formula & system & method & remark & Hirshfeld magnetic moment of Ta [μ_B] & total spin moment M_tot [μ_B] \\
\hline
one Ta atom on suspended single-layer 1T-HfS2 with a closest-spaced pair of V_S, one per face & at the transition state for passing through & r²SCAN+rVV10 & the spin state depends on the k-mesh & 0.11 & 1 \\